Computed values

An O atom (bonded to 1 In, 2 Ga and 1 Zn; 3.60 Å from the defect) at interstitial H (charge +1; as a hydroxyl; nearest metals Ga at 2.4 Å, Zn at 2.5 Å, Ga at 3.2 Å, Ga at 3.3 Å and In at 3.4 Å) in amorphous InGaZnO4 (cooled at 270 K/ps) was studied in LAK on r²SCAN geometries (remark: such values missed their lab check; a learned potential made the glass), where its quadrupole coupling C_Q of ¹⁷O equals 4.26 MHz.
Within r2SCAN, an O atom (bonded to 4 In; 3.36 Å from the defect) at an O vacancy holding two H (charge +2; as one H on metal and a hydroxyl; the missing O was bonded to 2 Ga and 1 Zn; nearest metals Ga at 1.8 Å, Zn at 1.9 Å, Ga at 2.8 Å, Ga at 3.2 Å and In at 3.5 Å) in non-crystalline In–Ga–Zn oxide with [In]:[Ga]:[Zn] = 10:1:1 (remark: such values missed their lab check; a learned potential made the glass; the sign means little, as η is near 1) is found to have a quadrupole coupling C_Q of ¹⁷O of 1.66 MHz and a field-gradient asymmetry η of 0.92.
Within HSE06 on r²SCAN geometries, an O atom (bonded to 2 Ga and 1 Zn; to 1 In, 2 Ga and 1 Zn without the defect; 3.46 Å from the defect) at interstitial H (charge -1; as a hydroxyl; nearest metals Ga at 2.5 Å, In at 2.6 Å, Zn at 2.6 Å, Zn at 3.0 Å and In at 3.1 Å) in non-crystalline In–Ga–Zn oxide with [In]:[Ga]:[Zn] = 3:2:1 (remark: such values missed their lab check; a learned potential made the glass; it may ionize in a larger cell; metals trap two of the electrons, and in HSE06 such forms are almost never as stable as charge +1; includes a lasting rearrangement of the glass) is found to have a quadrupole coupling C_Q of ¹⁷O of 3.47 MHz.
Within r²SCAN with semicore states, an O atom (bonded to 1 In and 2 Ga at 1.82 to 2.15 Å) in amorphous In-Ga mixed oxide with a molar In-to-Ga ratio of 2:1 (defect-free, melt-quenched sample 3) (remark: such values missed their lab check; a learned potential made the glass) is found to have a quadrupole coupling C_Q of ¹⁷O of 5.80 MHz.
An O atom (bonded to 4 Zn; 3.09 Å from the defect) at interstitial H (charge -1; as H on metal; nearest metals Zn at 1.9 Å, In at 1.9 Å, Zn at 2.2 Å, Zn at 2.5 Å and Zn at 3.2 Å) in non-crystalline In–Ga–Zn oxide with [In]:[Ga]:[Zn] = 1:1:4 was studied in LAK on r²SCAN geometries (remark: such values missed their lab check; a learned potential made the glass; usually not the lowest form at this charge; includes a lasting rearrangement of the glass), where its quadrupole coupling C_Q of ¹⁷O equals -2.69 MHz.
Within r2SCAN, an O atom (bonded to 2 Ga and 2 Zn; 3.17 Å from the defect) at an O vacancy holding one H (charge +1; as H on metal; the missing O was bonded to 2 Ga and 1 Zn; nearest metals Ga at 1.8 Å, Ga at 1.8 Å, Zn at 2.6 Å, Zn at 3.2 Å and Ga at 3.4 Å) in non-crystalline In–Ga–Zn oxide with [In]:[Ga]:[Zn] = 1:3:6 (remark: such values missed their lab check; a learned potential made the glass) is found to have a quadrupole coupling C_Q of ¹⁷O of 2.30 MHz and a field-gradient asymmetry η of 0.62.
An O atom (bonded to 1 In and 2 Ga at 1.97 to 2.10 Å) in amorphous In-Ga oxide (In:Ga = 1:5) (defect-free, quenched sample 4) was studied in LAK on r²SCAN geometries (remark: such values missed their lab check; a learned potential made the glass), where its quadrupole coupling C_Q of ¹⁷O equals 4.62 MHz.
An O atom (bonded to 1 In and 2 Zn; 3.80 Å from the defect) at an O vacancy holding one H (charge -1; as H on metal; the missing O was bonded to 4 In; nearest metals In at 1.9 Å, In at 2.0 Å, In at 2.3 Å, In at 2.9 Å and Zn at 3.7 Å) in amorphous In-Zn mixed oxide with a molar In-to-Zn ratio of 5:1 was studied in HSE06 on r²SCAN geometries (remark: such values missed their lab check; a learned potential made the glass; it may ionize in a larger cell; metals trap two of the electrons, and in HSE06 such forms are almost never as stable as charge +1; the sign means little, as η is near 1), where its quadrupole coupling C_Q of ¹⁷O equals -3.55 MHz.
An O atom (bonded to 2 In and 1 Ga at 1.86 to 2.24 Å) in amorphous In-Ga oxide (In:Ga = 3:1) (defect-free, quenched sample 5) was studied in LAK on r²SCAN geometries (remark: such values missed their lab check; a learned potential made the glass; the sign means little, as η is near 1), where its quadrupole coupling C_Q of ¹⁷O equals -4.02 MHz.
Within r2SCAN, an O atom (bonded to 1 In and 3 Zn; 3.12 Å from the defect) at interstitial H (charge +1; as a hydroxyl; nearest metals Zn at 2.2 Å, Zn at 2.5 Å, In at 2.7 Å, In at 2.8 Å and Zn at 2.8 Å) in amorphous In-Zn mixed oxide with a molar In-to-Zn ratio of 1:3 (remark: such values missed their lab check; a learned potential made the glass) is found to have a quadrupole coupling C_Q of ¹⁷O of 3.71 MHz and a field-gradient asymmetry η of 0.67.
An O atom (neighbours In at 2.08 Å (which has 6 O), In at 2.08 Å (6 O), In at 2.15 Å (6 O); 3.44 Å from the defect) at an O vacancy holding one H (charge +1; as H on metal; the missing O was bonded to 3 In; nearest metals In at 2.0 Å, In at 2.3 Å, In at 3.4 Å, In at 3.6 Å and In at 3.8 Å) in amorphous In-Zn mixed oxide with a molar In-to-Zn ratio of 2:1 was studied in r2SCAN (remark: such values missed their lab check; a learned potential made the glass), where its quadrupole coupling C_Q of ¹⁷O equals 4.40 MHz and its field-gradient asymmetry η equals 0.66.
Within r2SCAN, an O atom (bonded to 2 In and 2 Zn; 2.61 Å from the defect) at interstitial H (charge -1; as a hydroxyl; nearest metals Ga at 2.3 Å, Zn at 2.6 Å, Ga at 2.6 Å, In at 2.8 Å and In at 2.8 Å) in non-crystalline In–Ga–Zn oxide with [In]:[Ga]:[Zn] = 2:1:3 (remark: such values missed their lab check; a learned potential made the glass; metals trap two of the electrons, and in HSE06 such forms are almost never as stable as charge +1; includes a lasting rearrangement of the glass) is found to have a quadrupole coupling C_Q of ¹⁷O of 0.84 MHz and a field-gradient asymmetry η of 0.81.
An O atom (bonded to 2 Ga and 1 Zn at 1.82 to 1.99 Å) in amorphous Ga-Zn oxide (Ga:Zn = 5:1) (defect-free, quenched sample 5) was studied in r²SCAN with semicore states (remark: such values missed their lab check; a learned potential made the glass), where its quadrupole coupling C_Q of ¹⁷O equals 5.58 MHz.
Within LAK on r²SCAN geometries, an O atom (bonded to 3 Ga; 2.96 Å from the defect) at interstitial H (charge -1; as a hydroxyl; nearest metals Ga at 2.5 Å, Ga at 2.6 Å, Ga at 2.9 Å, Ga at 3.2 Å and Ga at 3.2 Å) in Ga2O3 (amorphous) (remark: such values missed their lab check; a learned potential made the glass; it may ionize in a larger cell; metals trap two of the electrons) is found to have a quadrupole coupling C_Q of ¹⁷O of 5.22 MHz.
An O atom (bonded to 1 In and 2 Ga; to 2 In and 2 Ga without the defect; 2.51 Å from the defect) at an O vacancy (charge +2; the missing O was bonded to 1 In and 2 Ga; nearest metals Ga at 2.4 Å, In at 2.5 Å, Ga at 2.5 Å, In at 3.1 Å and Ga at 3.6 Å) in amorphous In-Ga mixed oxide with a molar In-to-Ga ratio of 1:2 was studied in r2SCAN (remark: such values missed their lab check; a learned potential made the glass; includes a lasting rearrangement of the glass), where its quadrupole coupling C_Q of ¹⁷O equals 5.36 MHz and its field-gradient asymmetry η equals 0.27.
An O atom (neighbours Ga at 1.89 Å (which has 5 O), In at 2.12 Å (5 O), In at 2.34 Å (6 O), In at 2.42 Å (4 O); 2.52 Å from the defect) at an O vacancy (charge 0; the missing O was bonded to 2 In, 1 Ga and 1 Zn; nearest metals In at 1.9 Å, Ga at 2.2 Å, Zn at 2.4 Å, In at 2.8 Å and Ga at 3.5 Å) in non-crystalline In–Ga–Zn oxide with [In]:[Ga]:[Zn] = 2:3:1 was studied in r2SCAN (remark: such values missed their lab check; a learned potential made the glass; the sign means little, as η is near 1), where its quadrupole coupling C_Q of ¹⁷O equals 2.73 MHz and its field-gradient asymmetry η equals 0.98.
Within r2SCAN, an O atom (bonded to 2 In, 1 Ga and 1 Zn; to 1 In, 1 Ga and 2 Zn without the defect; 3.95 Å from the defect) at interstitial H (charge +1; as a hydroxyl; nearest metals Zn at 2.3 Å, In at 2.6 Å, Ga at 2.8 Å, Zn at 2.9 Å and Ga at 2.9 Å) in non-crystalline In–Ga–Zn oxide with [In]:[Ga]:[Zn] = 1:3:2 (remark: such values missed their lab check; a learned potential made the glass; includes a lasting rearrangement of the glass) is found to have a quadrupole coupling C_Q of ¹⁷O of 3.20 MHz and a field-gradient asymmetry η of 0.22.
Within HSE06 on r²SCAN geometries, an O atom (bonded to 1 In and 2 Ga; to 2 In and 2 Ga without the defect; 2.52 Å from the defect) at an O vacancy (charge +2; the missing O was bonded to 3 Ga; nearest metals Ga at 2.3 Å, Ga at 2.3 Å, Ga at 2.9 Å, Zn at 3.0 Å and Ga at 3.0 Å) in non-crystalline In–Ga–Zn oxide with [In]:[Ga]:[Zn] = 1:4:1 (remark: such values missed their lab check; a learned potential made the glass; includes a lasting rearrangement of the glass) is found to have a quadrupole coupling C_Q of ¹⁷O of 4.70 MHz.
An O atom (bonded to 1 Ga and 2 Zn; to 2 Ga and 2 Zn without the defect; 3.55 Å from the defect) at interstitial H (charge -1; as a hydroxyl; nearest metals Zn at 2.3 Å, Ga at 2.4 Å, Zn at 2.9 Å, Ga at 2.9 Å and Ga at 3.1 Å) in amorphous Ga-Zn mixed oxide with a molar Ga-to-Zn ratio of 2:1 was studied in r2SCAN (remark: such values missed their lab check; a learned potential made the glass; metals trap two of the electrons; includes a lasting rearrangement of the glass), where its quadrupole coupling C_Q of ¹⁷O equals -4.14 MHz and its field-gradient asymmetry η equals 0.70.
Within r2SCAN, an O atom (bonded to 2 In and 2 Zn; to 1 In and 2 Zn without the defect; 3.32 Å from the defect) at interstitial H (charge -1; as a hydroxyl; nearest metals Zn at 2.4 Å, Zn at 2.5 Å, Zn at 2.8 Å, Zn at 2.8 Å and Zn at 2.8 Å) in amorphous In-Zn oxide (In:Zn = 1:1) (remark: such values missed their lab check; a learned potential made the glass; it may ionize in a larger cell; metals trap two of the electrons, and in HSE06 such forms are almost never as stable as charge +1; the sign means little, as η is near 1) is found to have a quadrupole coupling C_Q of ¹⁷O of 2.37 MHz and a field-gradient asymmetry η of 0.99.
An O atom (bonded to 4 In; 3.70 Å from the defect) at interstitial H (charge +1; as a hydroxyl; nearest metals Ga at 2.5 Å, In at 2.6 Å, In at 2.6 Å, In at 2.9 Å and In at 3.1 Å) in amorphous In-Ga-Zn oxide (In:Ga:Zn = 5:1:3) was studied in LAK on r²SCAN geometries (remark: such values missed their lab check; a learned potential made the glass), where its quadrupole coupling C_Q of ¹⁷O equals 1.49 MHz.
An O atom (bonded to 1 Ga and 2 Zn; 3.55 Å from the defect) at an O vacancy (charge +2; the missing O was bonded to 2 Ga and 1 Zn; nearest metals Ga at 2.0 Å, Ga at 2.1 Å, Zn at 2.5 Å, Ga at 3.3 Å and Ga at 3.4 Å) in amorphous Ga-Zn oxide (Ga:Zn = 1:1) was studied in r2SCAN (remark: such values missed their lab check; a learned potential made the glass), where its quadrupole coupling C_Q of ¹⁷O equals 5.04 MHz and its field-gradient asymmetry η equals 0.14.
Within HSE06 on r²SCAN geometries, an O atom (bonded to 4 Zn; 3.71 Å from the defect) at interstitial H (charge +1; as a hydroxyl; nearest metals Zn at 2.3 Å, Zn at 2.3 Å, Zn at 2.5 Å, Zn at 2.6 Å and Zn at 2.6 Å) in amorphous Ga-Zn oxide (Ga:Zn = 1:5) (remark: such values missed their lab check; a learned potential made the glass; the sign means little, as η is near 1) is found to have a quadrupole coupling C_Q of ¹⁷O of -1.60 MHz.
An O atom (bonded to 3 In and 1 Ga; 3.29 Å from the defect) at an O vacancy (charge 0; the missing O was bonded to 2 In and 1 Ga; nearest metals In at 1.5 Å, In at 2.0 Å, Ga at 2.1 Å, Ga at 3.2 Å and Zn at 3.4 Å) in non-crystalline In–Ga–Zn oxide with [In]:[Ga]:[Zn] = 2:1:2 was studied in HSE06 on r²SCAN geometries (remark: such values missed their lab check; a learned potential made the glass), where its quadrupole coupling C_Q of ¹⁷O equals 3.37 MHz.
Within LAK on r²SCAN geometries, an O atom (bonded to 2 In and 1 Ga; 3.50 Å from the defect) at interstitial H (charge -1; as a hydroxyl; nearest metals Ga at 2.4 Å, Ga at 2.4 Å, In at 3.0 Å, In at 3.0 Å and Zn at 3.3 Å) in amorphous In-Ga-Zn oxide (In:Ga:Zn = 3:1:1) (remark: such values missed their lab check; a learned potential made the glass; metals trap two of the electrons, and in HSE06 such forms are almost never as stable as charge +1; includes a lasting rearrangement of the glass) is found to have a quadrupole coupling C_Q of ¹⁷O of 4.94 MHz.
An O atom (bonded to 4 In at 2.13 to 2.27 Å) in amorphous In-Zn mixed oxide with a molar In-to-Zn ratio of 1:2 (defect-free, melt-quenched sample 3) was studied in r²SCAN with semicore states (remark: such values missed their lab check; a learned potential made the glass), where its quadrupole coupling C_Q of ¹⁷O equals 1.79 MHz.
An O atom (bonded to 4 In; 2.88 Å from the defect) at interstitial H (charge +1; as a hydroxyl; nearest metals Ga at 2.6 Å, In at 2.7 Å, In at 2.8 Å, In at 2.9 Å and Zn at 3.3 Å) in non-crystalline In–Ga–Zn oxide with [In]:[Ga]:[Zn] = 5:1:6 was studied in r2SCAN (remark: such values missed their lab check; a learned potential made the glass), where its quadrupole coupling C_Q of ¹⁷O equals 2.19 MHz and its field-gradient asymmetry η equals 0.79.
Within HSE06 on r²SCAN geometries, an O atom (bonded to 2 In and 1 Ga; 2.86 Å from the defect) at an O vacancy (charge +2; the missing O was bonded to 3 In; nearest metals In at 2.7 Å, In at 2.7 Å, Ga at 2.8 Å, In at 2.9 Å and In at 3.2 Å) in amorphous In-Ga mixed oxide with a molar In-to-Ga ratio of 1:1 (remark: such values missed their lab check; a learned potential made the glass) is found to have a quadrupole coupling C_Q of ¹⁷O of 5.49 MHz.
An O atom (bonded to 2 Ga and 1 Zn; 2.76 Å from the defect) at an O vacancy (charge +2; the missing O was bonded to 1 Ga and 3 Zn; nearest metals Ga at 1.8 Å, Zn at 2.2 Å, Zn at 2.3 Å, Zn at 2.3 Å and Zn at 3.1 Å) in amorphous Ga-Zn mixed oxide with a molar Ga-to-Zn ratio of 1:2 was studied in HSE06 on r²SCAN geometries (remark: such values missed their lab check; a learned potential made the glass), where its quadrupole coupling C_Q of ¹⁷O equals 5.17 MHz.